DFT results

InZnLuY (space group I4/mmm); SevenNet-l3i5 (machine-learned potential) (remark: doubtful: it relaxed to a cell whose proportions differ from the given one's by over 8%); mean atomic volume 24 Å³ per atom